a single Pd adatom on bare β-Si3N4(0001) by PBEsol (remark: the same calculation in r2SCAN+rVV10 missed its lab check on barriers; the surface is metastable, as it has a lower form) => adatom migration barrier for hopping in the most favourable direction 2.266 eV